Calculated properties

Compound, Case, Method, Remark, ΔE_rxn (electronic) [eV], Reaction free energy at 200 °C with each gas at 1 bar [eV], Reaction free energy at 300 °C with each gas at 1 bar [eV], Reaction free energy at 400 °C with each gas at 1 bar [eV]
reaction Ru(acac)3(g) + SiH3N(CH3)2(g) → RuSi(s) + 6/5 CH2CCCCH2(g) + CH3NCH2(g) + 3 CH3CHO(g) + 3 CO(g) + 41/10 H2(g), acac: acetylacetonate, optB88-vdW//rev-vdW-DF2, "this method missed its lab check, putting depositions too far uphill", 10.09, 1.24, -0.33, -1.90
reaction Rh(acac)(cod)(g) + 11/2 N2H4(g) → Rh(s) + 11 HCN(g) + 2 CO(g) + 15 H2(g), "acac: acetylacetonate, cod: 1,5-cyclooctadiene", r2SCAN+rVV10//rev-vdW-DF2, "this method missed its lab check, putting depositions too far uphill", 19.15, 0.37, -2.68, -5.77
reaction 9 CoSi2(s) + Co(tmeda)Cl2(g) → 1/2 Si3N4(s) + 10 CoSi(s) + 6 SiC(s) + 1/2 SiCl4(g) + 8 H2(g), tmeda: tetramethylethylenediamine, rev-vdW-DF2, "this method missed its lab check, putting depositions too far uphill", -5.91, -11.36, -12.13, -12.90
reaction Ru(acac)3(g) + 9 (CH3)2NNH2(g) → Ru(s) + 9 CH3NCH2(g) + 9 HCN(g) + 6 CO(g) + 39/2 H2(g), acac: acetylacetonate, r2SCAN+rVV10//rev-vdW-DF2, "this method missed its lab check, putting depositions too far uphill", 29.43, 0.50, -4.33, -9.20
reaction Ir(EtCp)(chd)(g) + 69/2 N2O(g) → Ir(s) + 13 CO2(g) + 69/2 N2(g) + 17/2 H2O(g), "chd: 1,3-cyclohexadiene", optB88-vdW//rev-vdW-DF2, "this method missed its lab check, putting depositions too far uphill", -84.64, -101.01, -104.10, -107.25
reaction Ni(tmeda)Cl2(g) + 5/6 Si3H8(g) → NiSi2(s) + tmeda(g) + 1/2 SiCl4(g) + 10/3 H2(g), tmeda: tetramethylethylenediamine, optB88-vdW//rev-vdW-DF2, "this method missed its lab check, putting depositions too far uphill", -2.07, -3.88, -4.21, -4.54
reaction 10/13 Al3Ta(s) + Ta(CH3)3Cl2(g) → 0.4103 Al4C3(s) + 2/3 AlCl3(s) + 23/13 TaC(s) + 9/2 H2(g), -, rev-vdW-DF2, "this method missed its lab check, putting depositions too far uphill", -2.66, -4.83, -5.11, -5.41
reaction 3 Ni(acac)2(g) + AlCl3(g) + 9/2 H2(g) → Ni3Al(s) + 6 CH3CCC(CH3)O(g) + 3 HCl(g) + 6 H2O(g), acac: acetylacetonate, RPBE//rev-vdW-DF2, "this method missed its lab check, putting depositions too far uphill", 9.97, 3.10, 1.68, 0.28